Calculated properties

## calcite-type manganous carbonate
PBE0 results
theoretical band-gap energy: 6.1 eV

## NiAs-type chromium monoantimonide (space group P6$_3$/mmc), at p = 10 GPa
r2SCAN+rVV10 results
remark: doubtful
average band velocity magnitude at E$_F$: 5.780 10⁵ m/s